Computed values

formula, space group, case, functional, remark, result
an extra Cu atom in fluorosilicate glass (SiOF) with 7% F, -, "charge -1, Fermi level at mid-gap, mean over cells' lowest sites", DD-PBE0 on r2SCAN geometries, not checked against measurements; the glass is a bond-switching model, solution energy relative to an isolated Cu atom 2.68 eV
amorphous SiO2 network averaging 1/6 OH group per Si atom (model stoichiometry Si36O75H6), -, "one CH4 molecule, site of lowest insertion energy in one supercell, nearest atom of the unperturbed glass 3.34 Å from its center, tightest contact H–H 2.57 Å", PBE0-D3(BJ) on r2SCAN+rVV10 geometries, not checked against measurements; the glass is a bond-switching model, "solution energy (relative to the free gas, negative if bound) -0.37 eV"
tantalum(III) nitride, P-6m2, Ag interstitial defect (Ag_i), optB86b-vdW on r2SCAN geometries, "not checked against measurements; a lower, disordered structure isn't counted; it pushes an atom of N off its site", solution energy of Ag relative to bulk Ag 13.98 eV
extra Ru atom in borosilicate glass with four B to 15 Si, -, "+3 charge state, Fermi level at the middle of the gap, averaged over supercells using the most stable site in each", HSE06 on r2SCAN geometries, not checked against measurements; the glass is a bond-switching model, solution energy relative to an isolated Ru atom 4.48 eV
non-crystalline SiO2, -, "one CH4 molecule, energetically preferred site in one glass model, centered 3.24 Å from the nearest atom of the unperturbed network, closest approach H–O at 2.65 Å", r2SCAN on r2SCAN+rVV10 geometries, not checked against measurements; a learned potential made the glass, "solution energy (relative to the free gas, negative if bound) -0.08 eV"
iridium interstitial in amorphous SiO2, -, "+2 charge state, Fermi level at the middle of the gap, averaged over supercells using the most stable site in each", PBEsol on r2SCAN geometries, not checked against measurements; a learned potential made the glass, solution energy relative to bulk Ir 7.82 eV; solution energy relative to an isolated Ir atom -0.55 eV
"a-SiCN:H (39 at.% H, Si36N22C28H54)", -, "one CO2 molecule, energetically preferred site in one glass model, centered 1.87 Å from the nearest atom of the unperturbed network, closest approach O–H at 2.57 Å", r2SCAN+rVV10, "not checked against measurements; the glass is a bond-switching model; for the intact gas, which may also react with the glass", "solution energy (relative to the free gas, negative if bound) -0.37 eV; ZPE correction to the solution energy 0.02 eV"
OsAl, Pm-3m, "F trapped at a vacancy of Os, F next to 2 Al, including the vacancy's formation, F taken from HF with release of H2, removed Os referred to the pure element", RPBE on rescaled r2SCAN geometries, not checked against measurements, solution energy E_sol excluding zero-point energy 2.43 eV; energy of solution corrected for zero-point vibrations using r2SCAN frequencies 2.36 eV
an extra Al atom in silicon-rich hydrogenated amorphous silicon nitride (SiN:H) with 13% H, -, "charge +3, Fermi level at mid-gap, mean over cells' lowest sites", DD-PBE0 on r2SCAN geometries, not checked against measurements; the glass is a bond-switching model, solution energy relative to an isolated Al atom 0.06 eV
an extra Co atom in hydrogenated amorphous silicon carbide (SiC:H) with 42% H, -, "charge -1, Fermi level at mid-gap, mean over cells' lowest sites", r2SCAN+rVV10 on r2SCAN geometries, not checked against measurements; the glass is a bond-switching model; the glass settled further in some cells, solution energy relative to bulk Co 1.66 eV; solution energy relative to an isolated Co atom -3.23 eV
ZrN, Fm-3m, interstitial Ru, optB86b-vdW on r2SCAN geometries, not checked against measurements, solution energy of Ru relative to bulk Ru 8.61 eV
non-crystalline HfO2, -, "one N2 molecule, energetically preferred site in one glass model, centered 2.47 Å from the nearest atom of the unperturbed network, closest approach N–O at 2.50 Å", PBE0-D3(BJ) on r2SCAN+rVV10 geometries, "not checked against measurements; a learned potential made the glass; for the intact gas, which may also react with the glass", "solution energy (relative to the free gas, negative if bound) 0.60 eV"
tantalum(IV) carbide, Fm-3m, Si dopant on a Ta site (Si_Ta), RPBE on r2SCAN geometries, not checked against measurements, solution energy of Si relative to bulk Si and bulk Ta 3.30 eV
rhenium, P63/mmc, Ag substitutional (Ag_Re), r2SCAN, not checked against measurements, solution energy of Ag relative to bulk Ag 1.80 eV
amorphous porous organosilicate (SiCOH) with a 2:3 molar ratio of methyl groups to silicon (Si27C18O45H54 structural model), -, "one CO molecule, energetically preferred site in one glass model, centered 2.81 Å from the nearest atom of the unperturbed network, closest approach C–H at 2.84 Å", r2SCAN on r2SCAN+rVV10 geometries, not checked against measurements; the glass is a bond-switching model, "solution energy (relative to the free gas, negative if bound) -0.07 eV"
a-C:H with 36 at.% H (modeled as C96H54), -, "one H2O molecule, energetically preferred site in one glass model, centered 2.15 Å from the nearest atom of the unperturbed network, closest approach H–C at 2.06 Å", r2SCAN+rVV10, "not checked against measurements; the glass is a bond-switching model; for the intact gas, which may also react with the glass", "solution energy (relative to the free gas, negative if bound) -0.46 eV; ZPE correction to the solution energy 0.08 eV"